Calculated properties

Q: What does AM05 give for a sheet of C (+1.6% biaxial strain in its plane) (remark: doubtful)?
A: The electron work function is 4.57 eV.

Q: What does DFT-r2SCAN give for a sheet of Ti2S2Se?
A: The electron work function is 4.62 eV.

Task: estimate the DFT-PBE result for a sheet of Zr2Se3Te (on the lattice of W2Se3Te) (remark: doubtful).
Answer: electron work function 4.82 eV

Q: What does DFT (LDA) give for a two-dimensional structure of NaGaSSe (remark: doubtful)?
A: The electron work function is 7.61 eV.

Q: What does DFT-PBEsol give for a sheet of Re2Te3S (remark: doubtful)?
A: The electron work function is 4.25 eV.

Task: estimate the BLYP result for a two-dimensional structure of MoTe2 (molybdenum ditelluride) (biaxial in-plane strain ε = -3%).
Answer: electron work function 4.23 eV

Task: estimate the DFT-PBE result for a two-dimensional structure of MoReSe4 (uniaxial strain of +2.25% parallel to the shortest primitive vector, no Poisson relaxation).
Answer: electron work function 4.24 eV

Q: What does DFT-PBE give for a two-dimensional structure of CoPS3 (cobalt phosphorus trisulfide)?
A: The electron work function is 4.71 eV.

Task: estimate the DFT-PBE result for a two-dimensional structure of Au2Se2Te (remark: doubtful).
Answer: electron work function 4.78 eV

Task: estimate the DFT-PBE result for a two-dimensional structure of ZrPbPBr.
Answer: electron work function 4.17 eV

Task: estimate the DFT (LDA) result for a two-dimensional structure of VSnS4 (biaxial in-plane strain ε = +1.5%).
Answer: electron work function 6.11 eV

Task: estimate the DFT-PBEsol result for a two-dimensional structure of VSeTe (uniaxial strain of +1.5% in the sheet plane, transverse to the shortest primitive vector) (remark: doubtful).
Answer: electron work function 5.29 eV